Simulation summary

| Crystal | Space group | Method | Remark | ΔH_mix relative to Cu₂ZnZrSe₄ (Fmm2) and Ag₂ZnZrSe₄ (Fmm2) [meV/atom] |
|---|---|---|---|---|
| Cu3AgZn2Zr2Se8 | C2 | MN15 | doubtful: it includes the strain energy of another functional's geometry | 1.484 |